Computed values

When monoclinic Sc2 Te4 Ti1 (#12) is calculated with HSE06, the calculated bandgap energy is 0.87 eV.
We ran r2SCAN+rVV10 on orthorhombic Bi2 Ga1 Li1 Rb2 (#72) and found that its average volume per atom is 33.6 Å3/atom.
We ran r2SCAN on BaScO3 (Pm-3m) and found that its plasma energy is 2.56 eV, its rms electron group velocity at EF is 2.27 ×10⁵ m/s, its figure of merit ρ0λ is 18.5 ×10⁻¹⁶ Ω m² and its spin polarization P of the electric current is -100 %.
We ran r2SCAN+SOC on tetragonal Ac2 H1 N1 Te1 (#119) and found that its VB spin splitting is 69 meV and its spin-splitting energy ΔE (CB) is 0.00 meV.
When Fe2Ni8Rh (C2/m) is calculated with r2SCAN, the electric field gradient Vzz at Fe is 0.89 ×10²¹ V/m², the Fe-site field-gradient asymmetry parameter is 0.88, the electric field gradient Vzz at Rh is -1.01 ×10²¹ V/m² and the Rh-site field-gradient asymmetry parameter is 0.37.
We ran r2SCAN on orthorhombic Ca1 In1 Mg1 Pt1 (#36) and found that its E_f is -0.80 eV/atom.
When CsCa2Cr2H11 (I4/mmm) is calculated with r2SCAN, the average volume per atom is 12.6 Å3/atom.
When monoclinic Fe1 Ga12 Mn1 (#6) is calculated with r2SCAN, the electron occupation of the 3d subshell per manganese atom is 5.8, the occupied Mn 3d band center relative to the Fermi level is -2.46 eV, the electron occupation of the 3d subshell per iron atom is 6.9, the occupied Fe 3d band center relative to the Fermi level is -2.22 eV, the electron occupation of the 4s subshell per gallium atom is 1.1 and the occupied Ga 4s band center relative to the Fermi level is -6.07 eV.
We ran HSE06 on monoclinic C5H6AgNO3 (#4) and found that its calculated bandgap energy is 4.87 eV.
When cubic Al1 Ni1 (#198) is calculated with r2SCAN, the bulk modulus K is 170 GPa. In experiments on Al1 Ni1 (Pm-3m), the bulk modulus is 166 GPa.
When tetragonal Al4 La3 Y1 (#123) is calculated with r2SCAN, the bulk modulus K is 54 GPa.
We ran r2SCAN on orthorhombic Fe1 Si2 Ti1 (#55) and found that its E_f is -0.56 eV/atom.
When Co2(SO4)3 (P-1) is calculated with r2SCAN+U, the electron occupation of the 3d subshell per cobalt atom is 6.7, the Co 3d-band center vs. VBM (occupied states) is -4.87 eV, the electron occupation of the 3p subshell per sulfur atom is 1.2, the S 3p-band center vs. VBM (occupied states) is -6.26 eV, the electron occupation of the 2p subshell per oxygen atom is 4.9 and the O 2p-band center vs. VBM (occupied states) is -3.06 eV.
When Sr2Pd4Sb3As (P-4m2) is calculated with r2SCAN, the electric field gradient Vzz at Sr is 0.51 ×10²¹ V/m², the Sr-site field-gradient asymmetry parameter is 0.93, the Sr NQCC (absolute value) is 3.76 MHz, the highest zero-field quadrupole resonance frequency of the Sr nuclei is 0.580 MHz, the electric field gradient Vzz at As is -12.4 ×10²¹ V/m² and the As-site field-gradient asymmetry parameter is 0.00.
We ran r2SCAN+U on monoclinic Ba5 O14 V5 (#12) and found that its elastic constant C11 is 163 GPa, its elastic constant C12 is 73.9 GPa, its elastic constant C13 is 54.1 GPa, its elastic constant C22 is 146 GPa, its elastic constant C23 is 56.9 GPa and its elastic constant C33 is 204 GPa.
We ran r2SCAN on Sc4Co2Ni (R-3m) and found that its average Bader charge of Sc is 1.36 e, its average Bader charge of Co is -2.01 e and its average Bader charge of Ni is -1.41 e.